formula; case; theory; remark; surface energy σ (mean of both faces, relative to the crystal and free HF at 0 K) [J/m^2]; E_rel w.r.t. monoclinic P21/c bulk and HF(g) at 0 K [meV per cation]; ΔE per adsorbed HF with respect to the clean film (negative when adsorption is favored) [eV]
freestanding ZrO2 membrane with (100) faces and 6 cation layers, derived from the monoclinic P21/c polymorph; HF coverage of 1 per 28 Å² on each side; HSE06 on r²SCAN+rVV10 geometries; not checked against measurements; 0.40; 116.2; -2.110